First-principles data

At the r2SCAN level, ZnCu6Pd in No. 187 shows an average QTAIM charge of Pd of -0.43 e, an average QTAIM charge of Cu of 0.03 e and an average QTAIM charge of Zn of 0.25 e.

At the r2SCAN level, Al12InMg16 in No. 217 shows an average QTAIM charge of Mg of 1.35 e, an average QTAIM charge of In of -0.31 e and an average QTAIM charge of Al of -1.77 e.

According to r2SCAN+rVV10, BaTa3Se6 in P63/mcm has an average QTAIM charge of Ba of 1.49 e, an average QTAIM charge of Ta of 1.52 e and an average QTAIM charge of Se of -1.01 e.

At the r2SCAN level, U3MgNa4N8 in No. 166 shows an average QTAIM charge of Na of 0.84 e, an average QTAIM charge of Mg of 1.73 e, an average QTAIM charge of U of 2.47 e and an average QTAIM charge of N of -1.57 e.

At the r2SCAN level, Al2Nb3N in No. 213 shows an average QTAIM charge of Nb of 0.65 e, an average QTAIM charge of Al of -0.12 e and an average QTAIM charge of N of -1.72 e.

According to r2SCAN, Ba2Pd6ZnIn in R-3 has an average QTAIM charge of Ba of 1.29 e, an average QTAIM charge of Pd of -0.54 e, an average QTAIM charge of Zn of 0.24 e and an average QTAIM charge of In of 0.40 e.

According to r2SCAN+rVV10, C14H10O4N2 in P-1 has an average QTAIM charge of C of 0.28 e, an average QTAIM charge of H of 0.21 e, an average QTAIM charge of O of -1.24 e and an average QTAIM charge of N of -0.50 e.

According to r2SCAN+rVV10, Y4SrSe5 in No. 12 has an average QTAIM charge of Sr of 1.40 e, an average QTAIM charge of Y of 1.70 e and an average QTAIM charge of Se of -1.64 e.